First-principles data

As4Te4 (P21/c), (10-1) surface; r2SCAN+rVV10; surface energy per unit area 0.24 J/m^2
Ba8Pt8WTe7O48 (P312), (10-10) surface; r2SCAN (remark: may be polar); surface energy per unit area 1.25 J/m^2
MnGeI4 (C2/m), (201) surface; r2SCAN+rVV10; surface energy per unit area 0.23 J/m^2
FeCo6 (R-3), (21-31) surface; r2SCAN; surface energy per unit area 2.43 J/m^2
vanadium antimonate(0 1 1) surface (Pnna, orthorhombic); r2SCAN (remark: may be polar); surface energy per unit area 0.48 J/m^2
Ta2N3(0 1 3) surface (P21/m, monoclinic); r2SCAN; surface energy per unit area 1.67 J/m^2
Sc5Pb3 (P63/mcm), (0001) surface; r2SCAN+rVV10; surface energy per unit area 1.23 J/m^2
CuGeAsTe(0 1 0) surface (Pmn21, orthorhombic); r2SCAN; surface energy per unit area 0.35 J/m^2
Ga3Nb2Zr3(10-10) surface (P63/mcm, hexagonal); r2SCAN; surface energy per unit area 2.07 J/m^2
Ti2SrAs2O(0 0 1) surface (P4/mmm, tetragonal); r2SCAN; surface energy per unit area 0.57 J/m^2
Nb3Ta4(10-17) surface (R-3m, rhombohedral); r2SCAN; surface energy per unit area 2.41 J/m^2
Pt2Cd (I41/amd), (118) surface; RPBE; surface energy per unit area 0.97 J/m^2